BeCd2SeTe2 (space group I-4m2), (100) face, 8.5 Å thin film by PET-OMat-S (machine-learned potential) => surface energy 0.2 J m⁻²
Ca4AuAg2 (space group R-3m), Ag-site Cu, on 1 of 8 sublattice sites by vdW-DF-cx (remark: doubtful: it includes the strain energy of another functional's geometry) => substitutional energy 0.6 eV
ordered Sc3In0.5Ga0.5 (space group P4/mmm), Sc-site Ta (next to 4 In and 8 Sc), on 1 of 24 sublattice sites by r²SCAN => substitutional energy 1.0 eV
Pt3AgGa2 (space group P4/mmm) by PBEsol => volume per atom 15 A^3/atom
CsRbAuP (space group Amm2), neutral Au vacancy, 32-atom cell, from the pure elements by rSCAN (remark: doubtful: it includes the strain energy of another functional's geometry) => formation energy 1.9 eV
Ta2W3S10 (space group Cm), 2D sheet, 2-layer-thick film by r2SCAN+D3(BJ) => density of states within about 0.2 eV of the Fermi energy 0.302 states/eV per atom
Ti2NbTa2C5 (space group R-3m), W substituting for Ti, 1 in 8 by PBEsol => substitutional energy 1.6 eV
Ba2SrIn (space group I-4), (110) surface, 10.0 Å film by HSE06 => computed band-gap energy 0.0 eV
BaTiH4 (space group R-3m), (11-20) face, 5.2 Å thin film by BLYP => WF 1.0 eV
Mg2Cd4S2TeSe3 (space group C2) by r²SCAN => electron band mass 0.26 m0
YPd2Si (space group P6_3/mmc), (10-10) face, 7.3 Å thin film by r2SCAN+rVV10 => computed band-gap energy 0.0 eV
Nb2Mo3 (space group R-3m), (10-11) face, 11.2 Å thin film by r²SCAN => WF 3.4 eV
BaSrAl4Ge4 (space group Cmmm) by PET-MAD-S 1.6 (machine-learned potential) (remark: doubtful: it relaxed to a cell whose proportions differ from the given one's by over 8%) => elastic Debye temperature θD 255.9 K
Zn2Ge3O8, (100)-oriented film, ~10 Å thick, indexed on the ordered crystal's axes, outermost Zn replaced by Mg by PBEsol => ionisation energy 5.3 eV
K2AgCuTe2 (space group P-6m2), K-site Ba, on 1 of 8 sublattice sites by r2SCAN+rVV10 => computed largest Eg near the Fermi energy 0.881 eV, computed E_gap (HOMO-LUMO) 0.000 eV
Pt4Cu2Al9 (space group P-1), neutral Cu antisite on the Pt site (next to 8 Al, 1 Cu and 2 Pt), supercell of 30 atoms by HSE06 => density of states within about 0.4 eV of the Fermi energy 0.183 states/eV per atom